We ran DFT (PBEsol) on trigonal strontium magnesium gold silicide (SrMgAu2Si2) (space group No. 164) (keeping the SrMgCu2Si2 lattice) and found that its near-Fermi-level density of states (DOS, window half-width ≈ 0.2 eV) is 0.343 states/eV per atom. When Hf2TiSe6 (space group R-3) (+3% biaxial strain in the (0001) plane, other dimensions held) is calculated with rVV10, the strain energy per atom is 17.46 meV/atom and the average in-plane normal stress (+ tensile, − compressive) is 3.590 GPa. We ran SevenNet-0 (machine-learned potential) on monoclinic gallium aluminum selenide (GaAlSe3) (space group No. 9) and found that its Voigt–Reuss–Hill shear modulus is 16.09 GPa, its aggregate Young's modulus Y (VRH) is 39.44 GPa, its highest Γ-point phonon frequency of the simulation cell is 362.6 cm^-1, its polycrystalline Poisson's ratio ν (Hill average) is 0.226, its aggregate compressional wave velocity VP is 3.270 km s⁻¹ and its polycrystalline transverse sound velocity is 1.946 km s⁻¹. We ran DFT (r2SCAN) on tetragonal barium lead oxide (BaPb3O4) (space group No. 107) (remark: doubtful: it relaxed to a cell whose proportions differ from the given one's by over 8%) and found that its computed direct gap Eg,dir is 2.607 eV. We ran PBEsol+SOC on monoclinic gold manganese oxide (AuMnO2) (space group No. 12) (keeping the AgMnO2 lattice) and found that its near-Fermi-level density of states (DOS, window half-width ≈ 0.2 eV) is 0.154 states/eV per atom, its largest single-site spin moment (m_max) is 3.601 μ_B and its largest magnitude of the atomic orbital moment μL is 0.006 μ_B. When tetragonal In4AlP4As (space group No. 119) is calculated with r2SCAN+rVV10, the heat of formation is -0.41 eV atom⁻¹. We ran DFT (PBEsol) on tetragonal ScSb2O4Cl (space group No. 123) and found that its reciprocal of the direction-averaged inverse hole effective mass is 0.675 m₀, its Voigt–Reuss–Hill shear modulus is 52.31 GPa, its aggregate Young's modulus Y (VRH) is 132.1 GPa, its elastic constant C11 is 207.9 GPa and its elastic constant C12 is 127.7 GPa. When orthorhombic intermetallic Sr3Hf2TiPt6 (space group No. 65) is calculated with OFR2, the heat of formation is -0.89 eV atom⁻¹. In the lab, MgSiO3 (enstatite, Pbca) shows a thermal conductivity of 4.34 W/(m K) (293 K). We ran DFT (r2SCAN) on CaIrO3-type MgSiO3 and found that its softest optical mode frequency at q = 0 (negative if unstable) is 206.8 cm^-1, its average κL at room temperature is 16.76 W/(m K) and its directionally averaged lattice thermal conductivity at room temperature without isotope scattering is 17.05 W/(m K). When orthorhombic Si2Ge3C (space group No. 44) (under biaxial strain of -0.5% in the (001) plane) is calculated with DFT (r2SCAN), the longest Ge bond length in the first coordination shell is 2.393 angstrom and the strain along the (001) plane normal is 0.355 %. When tetragonal calcium silver gallium germanide (CaAg2GaGe) (space group No. 107) is calculated with LDA+U, the volume is 19.2 Å³/atom. We ran DFT (PBEsol) on MgAg2SiSe4 (space group I-42m) and found that its volume is 24.6 Å³/atom.